First-principles data

We ran PET-OMAD-S+D3(BJ) (machine-learned potential) on the (11-20) surface of KBrF6 (potassium hexafluorobromate) [R-3m] (film thickness 7.7 Å) and found that its surface energy is 0.12 J/m².
We ran r²SCAN on the (11-20) surface of Al5As3Sb2 [R3m] (film thickness 4.1 Å) and found that its surface energy is 0.57 J/m².
When the (11-20) surface of Zn2Ag2SrBa [P-3m1] (film thickness 6.9 Å) is calculated with HSE (remark: doubtful: it includes the strain energy of another functional's geometry), the surface energy is 0.63 J/m².
We ran WC on the (001) surface of HgTl2SiSe4 [I-42m] (film thickness 13.4 Å) (remark: doubtful: it includes the strain energy of another functional's geometry) and found that its surface energy is 0.65 J/m².
When the (11-20) surface of MoCoNi [P3m1] (6.5 Å film) is calculated with EAM (force field), the surface energy is 1.99 J/m².
We ran rMS-RPBEl on the (100) surface of LiNaTe [P4/nmm] (film thickness 13.4 Å) (remark: doubtful: it includes the strain energy of another functional's geometry) and found that its surface energy is 0.35 J/m².
When the (111) surface of Mg8SiSn3 [Pm-3m] (11.5 Å film) is calculated with WC (remark: doubtful: it includes the strain energy of another functional's geometry), the surface energy is 0.58 J/m².
When the (100) surface of ZnMg2N2 [C2/m] (film thickness 18.5 Å) is calculated with r²SCAN+D3(BJ)-ATM, the surface energy is 1.48 J/m².
When the (110) surface of MoHfSi4 [P4/mmm] (film thickness 4.5 Å) is calculated with GGA-PBEsol, the surface energy is 1.92 J/m².
We ran vdW-DF3-opt2 on the (10-10) surface of D019 SnNi3 (film thickness 13.6 Å) (remark: doubtful: it includes the strain energy of another functional's geometry) and found that its surface energy is 1.57 J/m².
When the (110) surface of NbO [Pm-3m] (6.9 Å film) is calculated with r²SCAN, the surface energy is 2.72 J/m².
When the (11-20) surface of IrBaSbO6 [P312] (film thickness 5.3 Å) is calculated with BLYP (remark: doubtful: it includes the strain energy of another functional's geometry), the surface energy is 0.65 J/m².
When the (11-20) surface of BaSrF2 [R-3m] (6.6 Å film) is calculated with HSE (remark: doubtful: it includes the strain energy of another functional's geometry), the surface energy is 0.36 J/m².
When the (101) surface of Gd2O2Te (gadolinium oxytelluride) [I4/mmm] (film thickness 11.2 Å) is calculated with PBEsol+SOC, the surface energy is 0.96 J/m².
When the (010) surface of SrSiO3 (strontium metasilicate) [Pna21] (film thickness 22.5 Å) is calculated with rigid-ion Morse (force field), the surface energy is 0.53 J/m².
When the (100) surface of GaAlNAs [Pmn21] (6.9 Å film) is calculated with mBEEF (remark: doubtful: it includes the strain energy of another functional's geometry), the surface energy is 0.60 J/m².
When the (110) surface of CoPt2 [I4/mmm] (5.7 Å film) is calculated with HSE03 (remark: doubtful: it includes the strain energy of another functional's geometry), the surface energy is 2.06 J/m².
When the (100) surface of Zn3LaSi [I4mm] (film thickness 6.2 Å) is calculated with MACE-MPA-0 (machine-learned potential), the surface energy is 1.06 J/m².
When the (311) surface of Cu3Si (tricopper silicide) [Pm-3m] (film thickness 9.7 Å) is calculated with BEEF-vdW (remark: doubtful: it includes the strain energy of another functional's geometry), the surface energy is 1.38 J/m².
We ran r²SCAN+SOC on the (10-11) surface of Pt3Ca4 [R-3m] (film thickness 4.1 Å) (remark: doubtful: it includes the strain energy of another functional's geometry) and found that its surface energy is 0.80 J/m².
We ran HISS+SOC on the (001) surface of AlBiO3 [Pcca] (film thickness 19.6 Å) (remark: doubtful: it includes the strain energy of another functional's geometry) and found that its surface energy is 1.86 J/m².
When the (0001) surface of Ga3Cu3Rh [P63/m] (film thickness 10.3 Å) is calculated with AM05 (remark: doubtful: it includes the strain energy of another functional's geometry), the surface energy is 1.38 J/m².
We ran LDA on the (100) surface of NiCaPN [P4/nmm] (film thickness 9.0 Å) (remark: doubtful: it includes the strain energy of another functional's geometry) and found that its surface energy is 1.57 J/m².
We ran vdW-DF3-opt1 on the (010) surface of AuCoS2 [P2/c] (16.6 Å film) (remark: doubtful: it includes the strain energy of another functional's geometry) and found that its surface energy is 0.83 J/m².
When the (100) surface of NbZrSb [Pnma] (film thickness 14.7 Å) is calculated with r²SCAN, the surface energy is 2.20 J/m².
When the (001) surface of Al6CoRh2Ru3 [Immm] (film thickness 6.3 Å) is calculated with WC (remark: doubtful: it includes the strain energy of another functional's geometry), the surface energy is 2.56 J/m².
We ran GGA-PBEsol on the (110) surface of CuRu4Zr5 [P4/mmm] (film thickness 6.8 Å) and found that its surface energy is 2.16 J/m².
We ran r²SCAN on the (10-10) surface of TiPdAl [P63/mmc] (15.4 Å film) and found that its surface energy is 2.06 J/m².
When the (100) surface of AlAu2Ca2 [C2/c] (film thickness 9.8 Å) is calculated with PET-OMat-S (machine-learned potential), the surface energy is 0.59 J/m².
We ran GGA-PBEsol on the (11-20) surface of ZnHg3CdTe5 [R3m] (film thickness 4.5 Å) and found that its surface energy is 0.17 J/m².
When the (010) surface of W2Ta2C3Si [C2/m] (film thickness 4.6 Å) is calculated with PET-MAD-S 1.6 (machine-learned potential), the surface energy is 2.77 J/m².
We ran HSE on the (110) surface of Ni2PtFe3 [P4/mmm] (film thickness 3.6 Å) (remark: doubtful: it includes the strain energy of another functional's geometry) and found that its surface energy is 1.99 J/m².